ωB97X-D3(BJ) predicts that the gas-phase reaction of Pt(CH₃)₂(CO)₂ with CH₄ giving the oxidative-addition product PtH(CH₃)₃(CO)₂ has a net charge on the Pt atom in reactant 1 by Hirshfeld partitioning of 0.27 e, a separation between the C and H atoms of the second reactant's reacting bond of 1.10 Å, a second-reactant Mayer bond order for the C–H bond that undergoes reaction of 1.00 and a q(C) (Hirshfeld, second reactant) of -0.17 e. ωB97X-D3(BJ) predicts that the gas-phase oxidative addition Pt(CH3)2 + HBr → PtH(CH3)2Br has a net charge on the Pt atom in reactant 1 by Hirshfeld partitioning of 0.17 e, a separation between the Br and H atoms of the second reactant's reacting bond of 1.42 Å, a second-reactant Mayer bond order for the Br–H bond that undergoes reaction of 0.99 and a q(Br) (Hirshfeld, second reactant) of -0.10 e.